DFT results

Ag5Ti2F13 (space group C2/m), +1% biaxial strain in the (001) plane
functional: GGA-PBEsol
strain energy: 0.611 meV/atom
average of the two in-plane principal stresses (tension taken as positive): 0.769 GPa

ordered In0.75Ga0.25P0.25As0.75 (space group Pmm2, #25), -3% biaxial strain parallel to (001)
functional: PET-OMAD-S (machine-learned potential)
strain energy: 12.12 meV/atom
average of the two in-plane principal stresses (tension taken as positive): -2.511 GPa

SrHF (space group F-43m), +1.5% biaxial strain in the (001) plane
functional: GGA-PBEsol
strain energy: 2.013 meV/atom
average of the two in-plane principal stresses (tension taken as positive): 1.566 GPa

tetragonal BaTiO3, uniaxially strained by -4.5% along [001]
functional: SevenNet-0 (machine-learned potential)
strain energy: 5.032 meV/atom
uniaxial stress (tension positive): -2.971 GPa